| Crystal | Space group | System | Theory | Result |
|---|---|---|---|---|
| VPt4Pd2(110) surface | C2/m, #12 | 10.5 Å film | r2SCAN+SOC | WF 5.08 eV |
| Hf2InC | R3m | - | r2SCAN+SOC | density of states within about 0.4 eV of the Fermi energy 0.273 states/eV per atom |